Simulation summary

| formula | symmetry | case | functional | remark | result |
|---|---|---|---|---|---|
| vacant O site near the junction of GeO2 with the (001) surface of Ge | - | 2-coordinated site (all Ge) in amorphous GeO2, 2.7 Å away from interface 1 | HSE06 | one site in one model; a metastable level; includes a wider rearrangement of the stack; the carrier is trapped on other atoms nearby; its rebonding leaves an atom further out short of a bond; not converged with the cell's size; a charge may be bound only by the small cell; this method missed its lab check | optical (vertical) transition level ε_opt(-1→-2) above the valence band edge of Ge 0.63 eV; ionic relaxation energy in charge state -2 after a vertical transition from charge state -1 0.38 eV; configuration-coordinate difference ΔQ between the -1 and -2 charge states 5.2 amu^½ Å |
| GeSi | No. 216 | primary knock-on silicon atom, PKA coordinated by 4 Ge, 144-atom supercell, 0 K, recoil direction [-1 0.15 0.55], 46° from the direction to a bonded neighbor, impact parameter 1.1 Å with the Ge atom 4.5 Å ahead, single trajectory, PKA energy 29.7 eV | r2SCAN molecular dynamics | - | potential energy increase ΔU with respect to the ideal lattice after 3.97 fs 1.81 eV; potential energy increase ΔU with respect to the ideal lattice after 4.78 fs 2.51 eV; potential energy increase ΔU with respect to the ideal lattice after 7.29 fs 4.81 eV; potential energy increase ΔU with respect to the ideal lattice after 10.8 fs 6.42 eV; potential energy increase ΔU with respect to the ideal lattice after 16.22 fs 6.38 eV; potential energy increase ΔU with respect to the ideal lattice after 25.18 fs 16.39 eV |
| interstitial H in amorphous In-Sn-Zn oxide (In:Sn:Zn = 1:1:1) | - | mean over sites | DD-PBE0 | a learned potential made the glass; not checked against measurements | energy below the CB edge at which the +1 and -1 charge states have equal formation energies (only the hydride counted for -1) -0.91 eV |
| non-crystalline In-Zn oxide of metal composition In:Zn = 1:5 | - | Zn atom (bonded to 4 O; 3.89 Å from the defect) at an O vacancy holding one H (charge +1; as H on metal; the missing O was bonded to 4 Zn; nearest metals Zn at 1.9 Å, Zn at 2.0 Å, Zn at 2.2 Å, Zn at 2.3 Å and Zn at 2.7 Å) | r2SCAN | such values missed their lab check; a learned potential made the glass | C_Q (e²qQ/h) of ⁶⁷Zn 35.2 MHz; quadrupolar asymmetry parameter η_Q 0.31 |
| clean Ru(0001) | - | band of the W-Cl stretch of Cl bonded to Ru and W (one mode per cell) at the reacting site after the step WCl4* → WCl3* + Cl* (earlier: WCl5 dissociates at its bond to Cl), 1.0 nm² supercell | r2SCAN+rVV10 | the product may have lower forms | mean length of the bonds involved in the stretch 2.334 Å; bond-parallel Cartesian force constant k_∥ between the two bonded atoms 8.8 eV/Å² |
| amorphous 2:3:1 indium-gallium-zinc oxide | - | H atom (of a hydroxyl; nearest O at 0.974 and 2.01 Å; its O has Ga at 1.91 Å (which has 5 O), In at 2.37 Å (6 O)) at interstitial H (charge +1; as a hydroxyl; nearest metals Ga at 2.3 Å, Ga at 2.6 Å, In at 2.6 Å, In at 3.0 Å and Ga at 3.0 Å) | HSE06 on r2SCAN geometries | such values missed their lab check, which had only other elements; a learned potential made the glass | C_Q (e²qQ/h) of ²H 0.269 MHz; quadrupolar asymmetry parameter η_Q 0.09 |
| the aqueous reaction CH3C(O)OOH + H10Si5 (SMILES [SiH2]1[SiH2][SiH2][SiH2][SiH2]1) → CH3COOH + H10OSi5 (SMILES O1[SiH2][SiH2][SiH2][SiH2][SiH2]1) | - | undissociated molecules at 1 mol/L in pure water, no explicit solvent | r2SCAN-D4/SMD//B3LYP-D4 | checked against only a few measurements | Δ_rG(25 °C) -469.4 kJ mol⁻¹ |
| baddeleyite-type hafnium oxide | - | C–Si complex (C_O–Si_Hf), charge -1, spin 1/2, on the O site with 4 Hf at a mean 2.20 Å, about C1 symmetry, nucleus: Hf with 6 O at 2.05 to 2.30 Å and 1 C at 2.51 Å, 2.51 Å from the atom with the most spin | r2SCAN on HSE06 geometries | this charge is never the stable one; the isotropic part lacks core polarization | isotropic hyperfine coupling constant of ¹⁷⁷Hf 16.8 MHz; ¹⁷⁷Hf anisotropic hyperfine parameter b (A∥ = a + 2b) 2.39 MHz |
| V_O near the a-La2O3/a-HfO2 interface | - | site with 1 Hf and 3 La neighbors in amorphous La2O3, 0.5 Å away from interface 1 | HSE06 | one site in one model | total spin moment in charge state 0 0.00 μB; shortest La···La separation across the vacancy, charge state 0 3.43 Å |
| silicon carbodiimide nitride | No. 41 | Cd on the C site | HSE06 | the host's gap may be too narrow | transition level ε(3+/2+) measured from the VBM 0.91 eV; transition level ε(3+/2+) measured down from the CBM 4.87 eV; transition level ε(2+/+) measured from the VBM 1.30 eV; transition level ε(2+/+) measured down from the CBM 4.48 eV; transition level ε(+/0) measured from the VBM 1.59 eV; transition level ε(+/0) measured down from the CBM 4.20 eV |
| amorphous In-Ga-Zn oxide (In:Ga:Zn = 10:1:1) | - | O atom (neighbours In at 2.13 Å (which has 5 O), In at 2.20 Å (4 O), In at 2.23 Å (6 O), In at 2.36 Å (6 O); 3.44 Å from the defect) at an O vacancy holding one H (charge 0; as H on metal; the missing O was bonded to 4 In; nearest metals In at 1.9 Å, In at 2.0 Å, In at 2.5 Å, In at 2.9 Å and In at 4.1 Å) | HSE06 on r2SCAN geometries | not checked against measurements; a learned potential made the glass; it may ionize in a larger cell; this form is never the stable one in HSE06 | isotropic hyperfine interaction constant of the ¹⁷O nucleus -54.2 MHz; ¹⁷O hyperfine coupling A_xx (smallest-magnitude principal value) -45.2 MHz; ¹⁷O hyperfine principal value (intermediate in magnitude) -45.5 MHz; largest-magnitude ¹⁷O A-tensor principal component -71.8 MHz |
| noncrystalline SiO2 with a mixed termination of Me3SiO (2.1 per nm²) and OH (2.1 per nm²) | - | etch step (*O)3Si(OSi(CH3)3) + HF(g) + NH3(g) → (*O)2SiF(OSi(CH3)3) + *OH + NH3(g) (HF breaking the Si-O back bond, with NH3 as the proton's relay), initial coordination shell of the reacting Si: 4 O at 1.59, 1.61, 1.65 and 1.65 Å, scissile bond 1.61 Å, supercell area 1.45 nm² | rev-vdW-DF2//r2SCAN+rVV10 | r2SCAN+rVV10 missed its lab check on barriers; a better way to the gas may need less; one patch of a glass that a learned potential made; one site of one small amorphous model | effective activation energy E_a,eff (largest rise from any state to any subsequent state, desorption included) 1.32 eV |
| PZT 50/50 | No. 160 | Fe on the Zr site | DD-RSH-CAM | this method missed its lab check | highest stable charge q 2 e |
| cation-codoped polar orthorhombic Hf0.5Zr0.5O2 containing Ga (3.12% of cation sites) and P (3.12% of cation sites) | - | zero stress, single Hf15Zr15GaPO64 SQS, homogeneous polarization switching via Pbcm, O ions crossing the cation planes | LDA | not checked against measurements | ferroelectric switching barrier 147.0 meV per formula unit; energy difference between the reversed and initial states at fixed dopant positions 2.9 meV per formula unit; ferroelectric polarization P_s along c, half of the total reversal 2P_s 76.0 μC cm⁻² |
| Sb_4 cluster on the clean TaC(100) surface | - | unreacted adsorbed state | RPBE | the same calculation in r2SCAN+rVV10 missed its lab check | energy of the non-flat (heaped or upright) geometry referenced to the flat-lying geometry 0.72 eV |
| β-Si3N4(0001) with respective NH2 and NH surface densities of 6.0 and 6.0 nm⁻² | - | reaction Si-N-H* + Ti(NMe2)4 → Si-N-Ti(NMe2)3* + HNMe2 (next cycle's ligand exchange; following N-H* + SiCl4 → N-SiCl3* + HCl and then N-SiCl3* + NH3 → N-SiCl2(NH2)* + HCl and then N-SiCl2(NH2)* + NH3 → N-SiCl(NH2)2* + HCl and then N-SiCl(NH2)2* + NH3 → N-Si(NH2)3* + HCl; the grafted Si is bonded to one NH of the surface), 1.50 nm² surface cell | transition-state theory on HSE06-D3(BJ)//r2SCAN+rVV10 | r2SCAN+rVV10 missed its lab check on barriers | log10 k for the surface reaction of the adsorbed reactant (k in s⁻¹, 100 °C) 3.5; log10 k for the surface reaction of the adsorbed reactant (k in s⁻¹, 200 °C) 5.3; log10 k for the surface reaction of the adsorbed reactant (k in s⁻¹, 300 °C) 6.5; log10 k for the surface reaction of the adsorbed reactant (k in s⁻¹, 400 °C) 7.3 |
| non-crystalline In-Ga oxide of metal composition In:Ga = 3:1 | - | O atom (neighbours Ga at 1.90 Å (which has 6 O), In at 2.11 Å (5 O), In at 2.18 Å (6 O)), undefected host, quenched structure no. 7, broadening width 1 eV, energies corrected to reproduce the experimental peak in ZnO | r2SCAN with a full core hole | such values missed their lab check; a learned potential made the glass | O K-edge XANES onset energy at σ = 0.25 Mb 531.54 eV; O K-edge XAS intensity-weighted average energy (IWAE, 528–548 eV) 538.33 eV; energy of the 1st of 3 peaks in the oxygen K-edge X-ray absorption spectrum 533.5 eV; absorption peak position E_peak at the O K edge (peak 2 of 3) 538.2 eV; O K-edge absorption peak energy (3rd of 3 peaks) 540.5 eV |
| bilayer of MoSSe (Se-Mo-S from the bottom) over MoSSe (S-Mo-Se from the bottom) along the sliding path from AbA BcB to AbA CaC | - | P = 2 GPa along the layer normal, ABC notation starting at the bottom, uppercase for anion sites | optB86b-vdW | the same calculation in r2SCAN+rVV10 missed its lab check; sensitive to the choice of valence shells | Frenkel–Kontorova width of a shear-type domain wall 2.99 nm |
| otherwise H-covered Si(001)-2×1 with rebonded SB steps | - | reaction SiCl4(g) → SiCl3* + Cl* (dissociative adsorption) at two neighbouring rebonded atoms at a step's foot (bare Si and bare Si), 4.73 nm² cell | r2SCAN+rVV10 | - | product-state bond length of the newly formed Si–Si bond 2.33 Å; Cl-Si bond length of the newly formed bond in the product 2.08 Å |
| titanium dioxide | No. 141 | anatase, shear system (001)[010], all other stress components zero | r2SCAN | - | minimum eigenvalue of the acoustic tensor at 14% shear strain 16.2 GPa; minimum eigenvalue of the acoustic tensor at 17.5% shear strain 16.0 GPa |
| the reaction cyclo[CH(SiH3)CHCHCHCH]* → (Cp)* + SiH3* on Ni/Si-terminated NiSi(010) (axes b < a < c) | - | - | optB88-vdW//rev-vdW-DF2 | the same calculation in rev-vdW-DF2 missed its lab check | activation energy from the adsorbed reactant 1.32 eV; transition-state level on the energy profile, with the gas-phase reactant as zero -1.14 eV |
| Cu2Al3 | P-3m1 | free-standing 0.82 nm thick (11-20) film, 4 atomic layers | RPBE on rescaled r2SCAN geometries | not checked against measurements | energy ΔE above the bulk crystalline phase (T = 0 K) 0.192 eV per atom; (E − E_bulk)/A at 0 K (A the nominal surface area) 0.83 J/m2 |
| a bilayer of GaSe-type GaInSe2 (Se-Ga-In-Se from the bottom) on ZrSe2 in AbC CaaC stacking | - | sites lettered from the bottom, anions in capitals, strained to a common lattice | HSE06-D3(BJ) on r2SCAN+rVV10 geometries | not checked against measurements | electrostatic potential step Δφ across the slab (vacuum above minus below) -196.0 mV |
| heavily doped InP (F-43m) with 1.56% substitution of In by Pb ([Pb] = 3.1×10²⁰ cm⁻³) | - | neutral dopant repeated periodically, cell clamped at the dopant-free r2SCAN+rVV10 lattice, SO coupling ignored | LAK on r2SCAN geometries | not checked against measurements; one dopant per cell can't show mixed charge states | number of free carriers each dopant contributes to the host bands 0.00 |